First-principles data

monoclinic AgZnSO4F (space group C2/c, monoclinic), in the unit cell of NaZnSO4F; HSE06; theoretical Eg^dir 4.713 eV
tetragonal In2AlN3 (space group I-4m2, tetragonal), +1.5% (001) biaxial strain, out-of-plane dimension fixed; evGW0@PBEsol; theoretical Eg^dir 1.080 eV